Computed values

## Rh(CH3NC(CH2)NCH3) adsorbed on Si-terminated MnP-type RhSi(011) (axes b < a < c)
RPBE//rev-vdW-DF2 results
remark: the same calculation in rev-vdW-DF2 missed its lab check
formation energy (against Rh(s), CH4(g), NH3(g) and H2(g)): 5.50 eV

## surface-bound AlH on aluminum-terminated Al$_{3}$Ta(110)
rev-vdW-DF2 results
remark: this method missed its lab check
formation energy (against Al(s) and H2(g)): 0.42 eV

## CH$_{3}$CC on Ru(0001) with 2.0 preadsorbed CN per nm², 1.02 nm² cell
optB88-vdW//rev-vdW-DF2 results
remark: the same calculation in rev-vdW-DF2 missed its lab check on clean surfaces
formation energy (against CH4(g) and H2(g)): 2.37 eV
change in adsorption energy from the clean surface (positive if weaker): 0.03 eV

## one H sitting in an O vacancy of amorphous In-Zn oxide having In:Zn = 2:1, mean over sites, Fermi level at the conduction band minimum, against ½O2 and ½H2
HISS results
remark: a learned potential made the glass; not checked against measurements
formation energy (charge +1): 2.99 eV